| formula | system | theory | remark | result |
|---|---|---|---|---|
| rock salt Zn0.67Mg0.33O with Se on 2.08% of the anion sites | 0 GPa, Zn32Mg16O47Se quasirandom supercell, single configuration | r2SCAN+rVV10 | - | mean Bader charge of Zn 1.31 e; mean Bader charge of Mg 1.75 e; mean Bader charge of O -1.47 e; mean Bader charge of Se -0.86 e |
| zincblende ZnO with 25% Mn cation substitution | 0 GPa, Zn36Mn12O48 quasirandom supercell, single configuration | r2SCAN+rVV10 | an electronic state is unsure | mean Bader charge of Zn 1.27 e; mean Bader charge of Mn 1.43 e; mean Bader charge of O -1.31 e |
| vacancy-compensated Zn-doped Pca2₁ Hf0.5Zr0.5O2, Zn on 3.12% of cation sites and vacancies on 1.56% of O sites | film constrained in plane to the (111) net of the polar phase, biaxially strained by 0%, own lowest-energy orientation, alloy modeled by one Zr16Hf15ZnO63 SQS | r2SCAN+rVV10 | - | mean Bader charge of Zn 1.37 e; mean Bader charge of Hf 2.73 e; mean Bader charge of Zr 2.69 e; mean Bader charge of O -1.35 e |